r²SCAN shifted to the HSE06 gap with spin–orbit coupling predicts that monoclinic BiSnBS₄ [P2₁] has a refractive index at long wavelengths of 2.87, an electronic permittivity of 8.26, a refractive index at 589 nm of 3.35, a birefringence at long wavelengths of 0.319, a birefringence at 589 nm of 0.515 and an onset of direct absorption at 1 per μm of 2.04 eV. r2SCAN gives rhombohedral YMg₂Au₄Ga [R3̄m] an interband ε2 (0.5 eV) of 75, an interband ε2 (0.75 eV) of 48, an interband ε2 (1 eV) of 43, an interband ε2 (1.25 eV) of 38, an interband ε2 (1.5 eV) of 25 and an interband ε2 (2 eV) of 22.